First-principles data

According to r²SCAN on HSE06 geometries, a vacancy of Hf next to a vacancy of O in HfSiO4 (I41/amd) (charge -3, spin 1/2, about Cs symmetry, nucleus: O with 1 Si at 1.63 Å and 2 Hf at 2.19 to 2.28 Å, 1.63 Å from the atom with the most spin) (remark: in a test radical the isotropic part was over 25% off the all-electron value) has a ¹⁷O isotropic hyperfine coupling constant of -82.2 MHz and an A_dip(¹⁷O) (A∥ = A_iso + 2A_dip) of -15.1 MHz. At the r²SCAN-D4/SMD//B3LYP-D4 level, the aqueous oxidation of the Si-Si bond of SiHF-Si on an edge of a ten-atom cage cut from silicon and capped with H, as on a (100) face (a cluster model of silicon) by H2O2 (3 further explicit waters, etchant at 1 mol/L, multistep oxidation) (remark: this method missed its lab check) shows a G_rel of the reactant complex (RC) at 25 °C, with the infinitely separated reactants set to zero of 28.1 kJ/mol, a G(adduct intermediate) − G(separated reactants) at 25 °C of 38.5 kJ/mol, a relative Gibbs energy of TS2 at 25 °C (forming Si–O, breaking Si–Si and O–O, 2 H transfers, separated reactants = 0) of 41.4 kJ/mol and a ΔGPC relative to isolated reactants (T = 25 °C) of -464.7 kJ/mol. According to rev-vdW-DF2//r²SCAN+rVV10, the reaction HF(g) → HF(surface, split or whole) on AlN(10-10), with one F on each top Al and one H on each top N, after adsorbing 1.1 HF per nm² (0.93 nm² supercell) (remark: not checked against measurements) has a mean reaction energy between zero coverage and this coverage of -0.45 eV. According to PBEsol + Boltzmann transport with electron-phonon scattering, Tl (Fm-3m) (remark: the same calculation in r2SCAN missed its lab check on Hall coefficients for a constant mean free path; the lattice has imaginary phonons at 295 K in one or more functionals; may not be converged; the phonons aren't converged) has a weak-field ordinary Hall coefficient at 295 K of 0.069 ×10⁻¹⁰ m³/C and a phonon-limited μH(295 K) of 0.33 cm2/V·s. At the harmonic transition-state theory on rev-vdW-DF2 level, O2* → 2 O* on Al/Ni-terminated NiAl(110) (remark: this method missed its lab check on barriers; it probably has a faster way to split; no saddle, as the path falls straight to the products; a reactant or product has no intact minimum) shows a log10 of the backward rate constant in site⁻¹ s⁻¹ at 300 °C and unit coverages of -26.4. According to HSE06, Mg in an interstitial position in ferroelectric LiTaO3 (remark: the guest may have taken a host atom's site) has a d_min(Mg–O), q = +2 of 2.02 Å and a d_min(Mg–O), q = +1 of 2.02 Å. According to DD-PBE0 on HSE06 geometries, Ge on Ga's site next to a vacancy of Ga in wurtzite GaN (P63mc) (charge -1, spin 1/2, about Cs symmetry, nucleus: Ga with 4 N at 1.95 to 1.96 Å, 2.94 Å from the atom with the most spin) (remark: the isotropic part lacks core polarization) has an isotropic hyperfine parameter a(⁶⁹Ga) of -6.36 MHz and a ⁶⁹Ga anisotropic hyperfine parameter b (A∥ = a + 2b) of 0.31 MHz. At the r2SCAN level, a Zn atom (bonded to 5 O; 3.61 Å from the defect) at an O vacancy (charge 0; the missing O was bonded to 1 In, 1 Ga and 2 Zn; nearest metals Zn at 1.5 Å, Ga at 1.7 Å, In at 1.9 Å, Zn at 2.6 Å and Zn at 3.6 Å) in a-InGaZnO (In:Ga:Zn = 2:1:2) (remark: not checked against measurements; a learned potential made the glass; with the core hole its sign may differ) shows an initial-state Zn 1s core-level binding energy shift relative to the Zn average in the defect-free film of -0.32 eV and a change in the atom's initial-state Zn 1s binding energy on introducing the defect of -0.01 eV. At the r²SCAN+rVV10 level, a C atom (bonded to 3 H and N; one of 6 alike) of intact adsorbed SiH(NMe2)3 on bare TiN(100) (coverage 0.86 per nm²) shows a minimum C–H bond length of 1.09 Å, a largest bonded C–H distance of 1.10 Å, a bonded C–N distance of 1.47 Å and a Δz above the uppermost heavy atom of the adsorbate-free surface of 2.9 Å. According to r²SCAN+rVV10, a single Mo adatom on Cu(100) under 1.5% of biaxial tension (remark: this method missed its lab check on metal adatoms) has an adsorption energy relative to the free atom (negative = bound) of -2.699 eV. According to HSE06 (partly with r²SCAN force constants) + T-matrix, Si in an interstitial position in cubic BP (electrically neutral) (remark: not checked against measurements; from a small supercell, whose images affect the defect strongly) has a phonon-scattering resonance frequency f_res of 4.9 THz. According to r²SCAN-D4/SMD//B3LYP-D4, the aqueous cleavage of the Si-O bond of SiF3-OSi(CH3)3 (a cluster model of a silylated oxide or low-k film) by acid hydrolysis with H3O⁺ (3 further explicit waters, etchant at 1 mol/L, associative path) (remark: this method missed its lab check; no saddle was found, so a constrained structure stands in for it) has a relative Gibbs energy of TS1 (Si-O formation, 25 °C, separated reactants taken as zero) of 53.7 kJ/mol. According to r²SCAN + Boltzmann transport with a constant mean free path, ThSi2-type BaGe2 (at the r2SCAN equilibrium geometry) (remark: not checked against measurements) has an orbital magnetoresistance with the field perpendicular to the current (three-axis average, field × mean free path = 100 T nm) of 3.4 %, an orbital magnetoresistance with the field perpendicular to the current (three-axis average, field × mean free path = 1000 T nm) of 76 %, an orbital contribution to the longitudinal magnetoresistance at Bλ = 100 T nm, averaged over x, y and z of 1.8 % and an orbital contribution to the longitudinal magnetoresistance at Bλ = 1000 T nm, averaged over x, y and z of 27 %. According to HISS, a substitutional nitrogen impurity (N_O) in amorphous In-Ga-Zn-O of composition In:Ga:Zn = 3:1:2 (on a fourfold-coordinated O site with In neighbors at 2.10, 2.18, 2.21 and 2.27 Å in the defect-free host) (remark: a learned potential made the glass; not checked against measurements, and a related check on crystals missed; one site in one model) has an O vacancy filling energy relative to ½N2 (q = 0 empty, q = -1 filled, EF at the CBM, negative if exothermic) of -0.35 eV and an O vacancy filling energy relative to ½N2 (q = +2 empty, q = -1 filled, EF at the CBM, negative if exothermic) of -0.64 eV. According to rev-vdW-DF2, the Mo2N(001) slab (β phase, Mo/N termination) with Mo(NH)(OH)Cl2 adsorbed (remark: the program warned about an electronic state) has a shortest bond from adsorbate Mo to surface Mo of 2.81 Å, a closest Cl(ads)–Mo(surf) contact of 2.48 Å, a closest N(ads)–Mo(surf) contact of 2.02 Å, a closest O(ads)–Mo(surf) contact of 2.11 Å, a maximum Mo–Cl bond distance in the adsorbate of 2.48 Å and a d(Mo–N) in the adsorbate of 1.87 Å. At the HSE06 level, BaPtSi (P2_13) (at the r2SCAN equilibrium geometry) shows a mean Fermi velocity vF of 6.09 ×10⁵ m/s. At the r²SCAN ΔSCF on r²SCAN+rVV10 geometries level, a C atom (in CH5GaN; bonded to 3 H and Ga) of the adsorbed product of the step N-GaMe2* + NH3 → N-GaMe(NH2)* + CH4 (earlier: GaMe3 binds at N-H and loses Me as CH4) on β-Si3N4 (0001) facet functionalized with NH2 at 6.0/nm² and NH at 6.0/nm² (adsorbed at an areal density of 0.67/nm²) (remark: its lab check passed, but had no case like this; the product may have lower forms) shows a C 1s binding energy (referenced to the vacuum level of the adsorbate-free surface, calibrated to one measured line) of 287.88 eV. At the r²SCAN+rVV10 level, layered hexagonal GaN doped with 41.7 cat% Sc, held flat (in-plane lattice fixed to that of wurtzite (0001) at +2% biaxial strain, one Ga28Sc20N48 special quasirandom structure) shows a mean qB(Ga) of 1.67 e, a mean qB(Sc) of 1.88 e and a mean qB(N) of -1.76 e. At the r²SCAN+rVV10 level, aniline adsorbed on Si0.5Ge0.5(100), with OH on each dimer's Si and H on its Ge, on alternate sides of the row (1.22 nm² cell) (remark: one random arrangement of the alloy) shows a shortest distance from the molecule's N to the surface's H of 1.92 Å. According to optB88-vdW//rev-vdW-DF2, ZnCl2* → ZnCl* + Cl* on Rh(111) precovered with 11.9 Zn/nm² (supercell area of 1.01 nm²) (remark: this method puts whole depositions too far uphill; the surface itself rearranges; an adsorbed state may be short-lived; the layer rearranges into a higher form than its reference, and a lower one may exist) has an energy change of the surface reaction, each species adsorbed on its own of -0.16 eV. According to RPBE//r²SCAN+rVV10, the reaction BH3(g) → BH2* + H* (dissociative adsorption; BH2 goes to the Sn atom and H to the Ge atom) at the two atoms of one dimer (bare Ge and bare Sn) on clean Ge(001)-2×1 (2.56 nm² cell) (remark: not checked against measurements) has an energy of reaction, from isolated reactants to product of -0.58 eV. According to PBEsol + non-self-consistent spin-orbit coupling on rescaled r²SCAN geometries, a freestanding 1.09-nm-thick (110)-oriented thin film of Ir (Fm-3m) (8 layers of atoms, upper face decorated with ordered oxygen adatoms (9.5 nm⁻²), J ∥ [1-10], T = 300 K) (remark: not checked against measurements; for the clean film: a lower magnetic state may have been missed; for the clean film: functionals differ widely on its moments) has a ballistic conductance normalised by that of the bare film for the same transport direction of 0.979. According to DD-RSH-CAM, W in an interstitial position in tetragonal GeO2 (remark: a lower state may be missing; spin-orbit coupling matters here, and is left out; less sure for a partly filled d or f shell; the host's gap may be too wide; this method missed its lab check) has a triple donor level (+3/+2) above Ev of 3.61 eV and a triple donor level (+3/+2) below Ec of 1.62 eV. At the r2SCAN level, Zn/Si co-substituted wurtzite Al0.67Sc0.33N with cation-site fractions of 4.17% Zn and 4.17% Si (σ = 0, single SQS configuration, Al28Sc16Si2Zn2N48) shows a longitudinal wave velocity along the c axis at constant electric displacement of 8.66 km/s.